Calculated properties

crystal & space group & functional & enthalpy of formation [eV/atom] \\
\hline
Li2SnWS6 & R3 & PBEsol & -0.7 \\